Simulation summary

r2SCAN+rVV10 predicts that SbTa2 (#129) has a magnetic moment per atom of 0.00 μB/atom.
r2SCANh predicts that Ga4AsP3 (P-43m) has a magnetic moment per atom of 0.00 μB/atom.